First-principles data

Crystal  Space group  System  Method  Result
Ba₂TiSnO₆  Fm3̄m, cubic  temperature: 600, doping: 21  a constant relaxation time in r2SCAN with spin-orbit coupling  n-type Seebeck coefficient S (CRTA, n = 10²¹ cm⁻³, T = 600 K) -262 uV/K; Seebeck coefficient at 600 K and a hole concentration of 10²¹ cm⁻³ in the constant relaxation time approximation 216 uV/K
Ti₃Se₂S₄  C2/m, monoclinic  temperature: 600, bands: hse06, doping: 21  Boltzmann transport at a constant relaxation time (r2SCAN's bands fitted to HSE06's, with spin-orbit coupling)  n-type Seebeck coefficient S (CRTA, n = 10²¹ cm⁻³, T = 600 K) -128 uV/K; inertial (conductivity) effective mass at 10²¹ electrons/cm³ and 600 K 0.82 m_0; Fermi surface complexity factor at an electron concentration of 10²¹ cm⁻³ and 600 K 5.1; doping-optimized n-type power factor at 600 K for a 10 fs scattering time 56.4 μW/(cm K²); maximum n-type power factor along the best axis at 600 K (τ = 10 fs) 83.6 μW/(cm K²); n-type power factor anisotropy at 600 K (best-axis peak over worst-axis value at the same doping) 13.5
NiHf₂S₄  Cm, monoclinic  temperature: 600, doping: 21  a constant relaxation time in r2SCAN with spin-orbit coupling  n-type Seebeck coefficient S (CRTA, n = 10²¹ cm⁻³, T = 600 K) -109 uV/K; Seebeck coefficient at 600 K and a hole concentration of 10²¹ cm⁻³ in the constant relaxation time approximation 90 uV/K
KCuH2  C2/c  temperature: 600, bands: hse06, doping: 21  Boltzmann transport at a constant relaxation time (r2SCAN's bands fitted to HSE06's, with spin-orbit coupling)  n-type Seebeck coefficient S (CRTA, n = 10²¹ cm⁻³, T = 600 K) -49 uV/K; inertial (conductivity) effective mass at 10²¹ electrons/cm³ and 600 K 0.54 m_0; Fermi surface complexity factor at an electron concentration of 10²¹ cm⁻³ and 600 K 1.9; doping-optimized n-type power factor at 600 K for a 10 fs scattering time 18.1 μW/(cm K²); maximum n-type power factor along the best axis at 600 K (τ = 10 fs) 29.8 μW/(cm K²); n-type power factor anisotropy at 600 K (best-axis peak over worst-axis value at the same doping) 3.1
Rb2Ni3S4  Fmmm  temperature: 600, doping: 21  a constant relaxation time in r2SCAN with spin-orbit coupling  n-type Seebeck coefficient S (CRTA, n = 10²¹ cm⁻³, T = 600 K) -153 uV/K; Seebeck coefficient at 600 K and a hole concentration of 10²¹ cm⁻³ in the constant relaxation time approximation 165 uV/K
Li3TlTiSe4  P-43m  temperature: 600, doping: 21  a constant relaxation time in r2SCAN with spin-orbit coupling  n-type Seebeck coefficient S (CRTA, n = 10²¹ cm⁻³, T = 600 K) -128 uV/K; Seebeck coefficient at 600 K and a hole concentration of 10²¹ cm⁻³ in the constant relaxation time approximation 182 uV/K